Within PBE0-D3(BJ)//ωB97X-D3(BJ), the gas-phase dissociative ionization e⁻ + CHF2CN → CHFCN + F⁺ + 2 e⁻ (parent molecule: difluoroacetonitrile) is found to have an Eth (thermochemical, 0 K) of 21.78 eV.
dissociative ionization of gaseous SnOBr2 by electron impact to give rearranged SnOBr⁺, neutral Br and 2 outgoing electrons was studied in B2GP-PLYP-D3(BJ)//ωB97X-D3(BJ) (remark: not checked against measurements), where its Eth (thermochemical, 0 K) equals 10.67 eV.
Within CCSD(T)//ωB97X-D3(BJ), the inelastic electron–HSCH2CH2SH collision yielding the cation CH2SH⁺ and the anion CH2SH⁻ in the gas phase (parent molecule: 1,2-ethanedithiol) (remark: not checked against measurements) is found to have an Eth (thermochemical, 0 K) of 10.26 eV.
Within ωB97M-V//ωB97X-D3(BJ), the gas-phase dissociative electron attachment e⁻ + LiMe → Li⁻ + CH3 (remark: not checked against measurements) is found to have an Eth (thermochemical, 0 K) of 1.65 eV.
the gas-phase dissociative ionization e⁻ + CH2tBu → tBu + CH2⁺ + 2 e⁻ (parent molecule: neopentyl radical) was studied in ωB97M-V//ωB97X-D3(BJ) (remark: not checked against measurements), where its Eth (thermochemical, 0 K) equals 14.30 eV.
Within PBE0-D3(BJ)//ωB97X-D3(BJ), the gas-phase ion-pair formation e⁻ + InMe2(OtBu) → InMe2⁺ + OtBu⁻ + e⁻ (remark: not checked against measurements) is found to have an Eth (thermochemical, 0 K) of 7.43 eV.
Within ωB97M-V//ωB97X-D3(BJ), the gas-phase dissociative electron attachment e⁻ + SiHMeCl → SiHCl + CH3⁻ (remark: not checked against measurements) is found to have an Eth (thermochemical, 0 K) of 2.29 eV.
Within ωB97M-V//ωB97X-D3(BJ), the gas-phase dissociative electron attachment e⁻ + SiFI2 → SiFI + I⁻ (remark: not checked against measurements) is found to have an Eth (thermochemical, 0 K) of -1.73 eV.
the gas-phase dissociative ionization e⁻ + MoCl(NH2) → MoCl + NH2⁺ + 2 e⁻ was studied in PBE0-D3(BJ)//ωB97X-D3(BJ) (remark: not checked against measurements), where its Eth (thermochemical, 0 K) equals 14.40 eV.
Within B2GP-PLYP-D3(BJ)//ωB97X-D3(BJ), the gas-phase ion-pair formation e⁻ + Pd(allyl)H → PdH⁻ + allyl⁺ + e⁻ (remark: not checked against measurements) is found to have an Eth (thermochemical, 0 K) of 9.03 eV.
the gas-phase dissociative ionization e⁻ + IrCp(N2) → Ir(N2)⁺ + Cp + 2 e⁻ was studied in PBE0-D3(BJ)//ωB97X-D3(BJ) (remark: not checked against measurements), where its Eth (thermochemical, 0 K) equals 11.83 eV.
the gas-phase dissociative ionization e⁻ + GaCl3(CO) → GaCl2(CO) + Cl⁺ + 2 e⁻ was studied in CCSD(T)//ωB97X-D3(BJ) (remark: not checked against measurements), where its Eth (thermochemical, 0 K) equals 17.22 eV.